crystal; system; functional; remark; theoretical intrinsic coercivity from the steepest slope of the polarization-reversal path, forward [MV/cm]; ideal coercive field from the steepest point of the switching energy profile, backward [MV/cm]
ZrO₂ (polar orthorhombic Pca2₁) doped with Gd on 6.25% of the cation sublattice and charge-balanced by vacancies on 1.56% of O sites; film orientation (001), biaxial strain -2%, one Zr₃₀Gd₂O₆₃ SQS, switching path: uniform, polar ↔ spacer layer swap; r2SCAN; "the same calculation in r2SCAN+rVV10 missed its lab check; real films switch at far lower fields"; 6.3; 4.6
cation-codoped polar orthorhombic HfO₂ containing Gd (6.25% of cation sites) and Nb (6.25% of cation sites); zero stress, single Hf₂₈Gd₂Nb₂O₆₄ SQS cell, homogeneous polarization switching with polar and spacer layers interchanged; LDA; "the same calculation in r2SCAN+rVV10 missed its lab check; another path to the same state is lower; real films switch at far lower fields"; 18.4; 19.0
Hf₀.₅Zr₀.₅O₂ (polar orthorhombic Pca2₁) doped with Al on 6.25% of the cation sublattice and charge-balanced by vacancies on 1.56% of O sites; (001) film with ε_xx = ε_yy = -1% in the film plane, one Hf₁₅Zr₁₅Al₂O₆₃ SQS supercell, homogeneous reversal via space group Pbcm, O atoms traversing the cation planes; PBEsol; "the same calculation in r2SCAN+rVV10 missed its lab check; real films switch at far lower fields"; 17.4; 14.1
cation-codoped polar orthorhombic ZrO₂ containing La (3.12% of cation sites) and Ta (3.12% of cation sites); stress-free, single Zr₃₀LaTaO₆₄ special quasirandom structure, collective polarization reversal through the Pbcm intermediate with oxygen crossing the cation planes; LDA; "the same calculation in r2SCAN+rVV10 missed its lab check; real films switch at far lower fields"; 14.6; 15.2
Y,F-codoped polar orthorhombic HfO₂ (Pca2₁) with Y on 12.5% of cation sites and F on 6.25% of anion sites; zero stress, one Hf₂₈Y₄O₆₀F₄ SQS supercell, coherent switching path through the t-phase; r2SCAN; "the same calculation in r2SCAN+rVV10 missed its lab check; real films switch at far lower fields"; 17.8; 14.5
polar orthorhombic (Pca21) ZrO2 with Ce on 6.25% of the cation sites; (001) film at +1% biaxial strain, one quasi-random Zr30Ce2O64 cell, uniform polarization reversal with oxygen crossing the cation planes, through Pbcm; LDA; "the same calculation in r2SCAN+rVV10 missed its lab check; real films switch at far lower fields"; 13.6; 13.6
B-doped wurtzite GaN with B on 8.33% of cation sites; ε = 0% (biaxial), (0001) film, Ga₄₄B₄N₄₈ SQS supercell, collective wurtzite-to-wurtzite inversion via the layered-hexagonal geometry; PBEsol; "the same calculation in r2SCAN+rVV10 missed its lab check; real films switch at far lower fields"; 38.1; 38.8
ZrO₂ (polar orthorhombic Pca2₁) doped with Y on 6.25% of the cation sublattice and charge-balanced by vacancies on 1.56% of O sites; (111) film, +1% biaxial strain, Zr₃₀Y₂O₆₃ SQS cell, homogeneous polarization switching via the tetragonal phase; r²SCAN+rVV10; "this method missed its lab check; real films switch at far lower fields"; 6.8; 5.2
Pca2₁ HfO₂:N (6.25% anion-site substitution, 3.12% of O sites vacant for charge compensation); mechanically free Hf₃₂O₅₈N₄ cell, single-domain switching by way of Pbcm, oxygen traversing the cation layers; LDA; "the same calculation in r2SCAN+rVV10 missed its lab check; real films switch at far lower fields"; 24.0; 20.9
polar orthorhombic (Pca2_1) ZrO₂, V on 12.5% of cation sites, compensating cation vacancies on 3.12% of cation sites; stress-free, single Zr₂₇V₄O₆₄ special quasirandom structure, collective polarization reversal through the Pbcm intermediate with oxygen crossing the cation planes; r2SCAN; "the same calculation in r2SCAN+rVV10 missed its lab check; real films switch at far lower fields"; 21.4; 27.9
Sc-doped wurtzite GaN with Sc on 25% of cation sites; ε = -1% (biaxial), (0001) film, Ga₃₆Sc₁₂N₄₈ SQS supercell, collective wurtzite-to-wurtzite inversion via the layered-hexagonal geometry; LDA; "the same calculation in r2SCAN+rVV10 missed its lab check; real films switch at far lower fields"; 34.4; 34.5
wurtzite AlN co-doped with Zn (12.5% of cation sites) and Zr (12.5% of cation sites); stress-free, single Al₃₆Zn₆Zr₆N₄₈ special quasirandom structure, collective polarization reversal through the hexagonal-BN-like intermediate; LDA; "the same calculation in r2SCAN+rVV10 missed its lab check; real films switch at far lower fields"; 18.6; 18.9
Hf₀.₅Zr₀.₅O₂ (polar orthorhombic Pca2₁) doped with Ga on 12.5% of the cation sublattice and charge-balanced by vacancies on 3.12% of O sites; stress-free, single Hf₁₄Zr₁₄Ga₄O₆₂ special quasirandom structure, collective polarization reversal through the Pbcm intermediate with oxygen crossing the cation planes; r2SCAN; "the same calculation in r2SCAN+rVV10 missed its lab check; includes an atom's hop to another site; real films switch at far lower fields"; 17.4; 13.4
ZrO₂ (polar orthorhombic Pca2₁) doped with Mg on 3.12% of the cation sublattice and charge-balanced by vacancies on 1.56% of O sites; stress-free, single Zr₃₁MgO₆₃ special quasirandom structure, collective polarization reversal through the Pbcm intermediate with oxygen crossing the cation planes; r²SCAN+rVV10; "this method missed its lab check; real films switch at far lower fields"; 13.6; 13.6
polar orthorhombic (Pca21) ZrO2 with Sr on 3.12% of the cation sites and compensating vacancies on 1.56% of the O sites; (001) film at -3% biaxial strain, one quasi-random Zr31SrO63 cell, uniform polarization reversal with oxygen crossing the cation planes, through Pbcm; r2SCAN; "the same calculation in r2SCAN+rVV10 missed its lab check; real films switch at far lower fields"; 15.3; 17.5
cation-codoped polar orthorhombic HfO₂ containing Y (3.12% of cation sites) and Nb (3.12% of cation sites); zero stress, single Hf₃₀YNbO₆₄ SQS cell, homogeneous polarization switching with polar and spacer layers interchanged; LDA; "the same calculation in r2SCAN+rVV10 missed its lab check; another path to the same state is lower; real films switch at far lower fields"; 20.4; 20.6
polar Pca2₁ phase of ZrO₂ with 6.25 cat.% Si; film orientation (001), biaxial strain -3%, one Zr₃₀Si₂O₆₄ SQS, switching path: uniform, polar ↔ spacer layer swap; r²SCAN+rVV10; "this method missed its lab check; real films switch at far lower fields"; 15.0; 15.0
wurtzite AlN co-doped with Mg (12.5% of cation sites) and Si (12.5% of cation sites); stress-free, single Al₃₆Mg₆Si₆N₄₈ special quasirandom structure, collective polarization reversal through the hexagonal-BN-like intermediate; r2SCAN; "the same calculation in r2SCAN+rVV10 missed its lab check; real films switch at far lower fields"; 33.1; 32.6
La-doped wurtzite Al₀.₈₃Sc₀.₁₇N with La on 8.33% of cation sites; stress-free, single Al₃₆Sc₈La₄N₄₈ special quasirandom structure, collective polarization reversal through the hexagonal-BN-like intermediate; LDA; "the same calculation in r2SCAN+rVV10 missed its lab check; real films switch at far lower fields"; 19.7; 21.7
polar orthorhombic (Pca21) Hf0.5Zr0.5O2 with Al on 6.25% of the cation sites, Y on 6.25% of the cation sites and compensating vacancies on 3.12% of the O sites; stress-free, one quasi-random Hf14Zr14Al2Y2O62 cell, uniform polarization reversal with oxygen crossing the cation planes, through Pbcm; PBEsol; "the same calculation in r2SCAN+rVV10 missed its lab check; real films switch at far lower fields"; 15.2; 16.2
wurtzite Al0.67Sc0.33N with Y on 12.5% of the cation sites; stress-free, one quasi-random Al26Sc16Y6N48 cell, uniform polarization reversal through the layered hexagonal structure; PBEsol; "the same calculation in r2SCAN+rVV10 missed its lab check; real films switch at far lower fields"; 8.7; 8.3
wurtzite AlN co-doped with Zn (4.17% of cation sites) and Hf (4.17% of cation sites); stress-free, single Al₄₄Zn₂Hf₂N₄₈ special quasirandom structure, collective polarization reversal through the hexagonal-BN-like intermediate; r²SCAN+rVV10; "this method missed its lab check; real films switch at far lower fields"; 28.0; 27.8
polar orthorhombic (Pca21) Hf0.5Zr0.5O2 with Ge on 6.25% of the cation sites and uncompensated vacancies on 1.56% of the O sites; stress-free, one quasi-random Hf15Zr15Ge2O63 cell, uniform polarization reversal with oxygen crossing the cation planes, through Pbcm; LDA; "the same calculation in r2SCAN+rVV10 missed its lab check; real films switch at far lower fields"; 15.1; 14.1
polar orthorhombic (Pca21) Hf0.5Zr0.5O2 with Sc on 6.25% of the cation sites and compensating vacancies on 1.56% of the O sites; (111) film at -3% biaxial strain, one quasi-random Hf15Zr15Sc2O63 cell, uniform polarization reversal with the polar and spacer layers swapping roles; r²SCAN+rVV10; "this method missed its lab check; real films switch at far lower fields"; 9.9; 8.0